DFT results

We ran RPBE on HfNi2Si2 in I4/mmm, tetragonal (+2% uniaxial strain along [001]) and found that its density of states within about 0.2 eV of the Fermi level is 0.586 states/eV per atom, its energy relative to the unstrained cell is 3.134 meV/atom and its uniaxial stress, positive in tension is 3.102 GPa.
We ran DFT (r2SCAN) on CuZr in Pm-3m (+1.6% uniaxial strain along [110], other dimensions held) and found that its density of states within about 0.2 eV of the Fermi level is 1.367 states/eV per atom, its mean Fermi velocity is 2.966 10⁵ m/s and its largest spin moment on one atom is 0.001 μB.
When GaB3N2As2 in R3m is calculated with DFT (PBEsol), the density of states within about 0.2 eV of the Fermi level is 0.039 states/eV per atom.
We ran DFT (PBE) on TiSi in Cmmm, orthorhombic and found that its density of states within about 0.2 eV of the Fermi level is 0.566 states/eV per atom.
We ran DFT (r2SCAN) on Ta2Nb4CN2 in C2, monoclinic (-0.5% uniaxial strain along [001]) and found that its density of states within about 0.2 eV of the Fermi level is 0.304 states/eV per atom, its energy relative to the unstrained cell is 0.383 meV/atom and its uniaxial stress, positive in tension is -1.808 GPa.
We ran AM05 on TiRh in Pm-3m, cubic (on the lattice of FeRh) and found that its density of states within about 0.2 eV of the Fermi level is 1.232 states/eV per atom and its mean Fermi velocity is 3.815 10⁵ m/s.
When Ta3Nb3Ge2 in R32 (+1.5% uniaxial strain along [0001], other dimensions held) is calculated with DFT (PBE), the density of states within about 0.2 eV of the Fermi level is 1.216 states/eV per atom.
When Sr2TiNbO6 in P4/mmm, tetragonal is calculated with optB88-vdW, the density of states within about 0.2 eV of the Fermi level is 0.196 states/eV per atom.
When Pt3Pd3GeSi2 in P-62m, hexagonal (+3.6% biaxial strain in the (0001) plane) is calculated with DFT (PBEsol), the density of states within about 0.2 eV of the Fermi level is 0.183 states/eV per atom.
Measurements on unstrained Ni3Fe (Cu3Au type, Pm-3m) find an ordered moment of 2.99 μB (for Fe, ordered state). We ran DFT (PBE) on Ni3Fe in C2/m, monoclinic (+1% biaxial strain in the (001) plane) and found that its density of states within about 0.2 eV of the Fermi level is 1.250 states/eV per atom, its mean Fermi velocity is 2.470 10⁵ m/s, its spin polarisation near the Fermi level is -73.86 %, its largest spin moment on one atom is 2.740 μB, its energy relative to the unstrained cell is 1.877 meV/atom and its mean in-plane stress, positive in tension is 2.700 GPa.
When NbPt2S2Te4 in P3m1, trigonal is calculated with PBE+D3(BJ), the density of states within about 0.2 eV of the Fermi level is 0.569 states/eV per atom.
When cubic NbN is calculated with optB88-vdW, the density of states within about 0.2 eV of the Fermi level is 0.467 states/eV per atom and the mean Fermi velocity is 8.405 10⁵ m/s.
We ran DFT (LDA) on MnGa in P4/mmm (on the lattice of TiGa) and found that its density of states within about 0.2 eV of the Fermi level is 0.586 states/eV per atom, its mean Fermi velocity is 4.442 10⁵ m/s, its spin polarisation near the Fermi level is -31.73 % and its largest spin moment on one atom is 2.599 μB.
We ran DFT (PBEsol) on PbPdO2 in Imma, orthorhombic (+0.75% uniaxial strain along [001]) (remark: doubtful) and found that its density of states within about 0.2 eV of the Fermi level is 0.071 states/eV per atom.
When FeNi2 in Cmmm, orthorhombic (-1.5% biaxial strain in the (100) plane) is calculated with DFT (PBE), the density of states within about 0.2 eV of the Fermi level is 0.843 states/eV per atom, the spin polarisation near the Fermi level is -62.95 %, the largest spin moment on one atom is 2.738 μB, the energy relative to the unstrained cell is 4.217 meV/atom and the mean in-plane stress, positive in tension is -3.834 GPa.
We ran DFT (PBEsol) on ZrTiNb2N4 in R3m, rhombohedral (+2% biaxial strain in the (0001) plane, other dimensions held) and found that its density of states within about 0.2 eV of the Fermi level is 0.408 states/eV per atom, its energy relative to the unstrained cell is 16.75 meV/atom and its mean in-plane stress, positive in tension is 12.43 GPa.
When GdPtHgMg in F-43m, cubic (at 3 GPa) is calculated with DFT (r2SCAN), the density of states within about 0.2 eV of the Fermi level is 0.531 states/eV per atom, the spin polarisation near the Fermi level is -0.64 % and the largest spin moment on one atom is 7.078 μB.
We ran r2SCAN+D3(BJ) on CuBr2 in C2/m, monoclinic and found that its density of states within about 0.2 eV of the Fermi level is 0.693 states/eV per atom and its mean Fermi velocity is 3.373 10⁵ m/s.
When LiSn2Si4 in Amm2 is calculated with DFT (LDA) (remark: doubtful), the density of states within about 0.2 eV of the Fermi level is 0.401 states/eV per atom.
When MnFe3 in P4/mmm, tetragonal is calculated with optB88-vdW, the density of states within about 0.2 eV of the Fermi level is 1.034 states/eV per atom, the mean Fermi velocity is 2.468 10⁵ m/s, the spin polarisation near the Fermi level is 42.04 % and the largest spin moment on one atom is 2.224 μB.
We ran DFT (r2SCAN) on NbW2Ge3Si3 in I4mm and found that its density of states within about 0.2 eV of the Fermi level is 0.234 states/eV per atom.
When LiHg in P-6m2, hexagonal is calculated with DFT (r2SCAN), the density of states within about 0.2 eV of the Fermi level is 0.415 states/eV per atom and the mean Fermi velocity is 9.606 10⁵ m/s.
When Ti2HfMoSi4 in Pmm2, orthorhombic is calculated with DFT (PBE), the density of states within about 0.2 eV of the Fermi level is 0.640 states/eV per atom.
We ran DFT (PBE) on Hf2CO in R-3m, rhombohedral and found that its density of states within about 0.2 eV of the Fermi level is 0.263 states/eV per atom and its mean Fermi velocity is 6.991 10⁵ m/s.